formula  space group  case  theory  remark  E_em for hole capture at q = +5 (vertical, if radiative) [eV]  E_opt (vertical), hole photoionization to the valence band from charge +6 [eV]
monoclinic HfO2  P21/c  C on O's site, on the O site with 3 Hf neighbours at a mean 2.08 Å, net spin 0 μB at charge +6 and 1 μB at charge +5  DD-r2SCAN  it has rearranged away from the named sites; one charge is never the lowest (negative U); an unsure charge correction; the host also self-traps holes; such values missed their lab check  0.80  4.86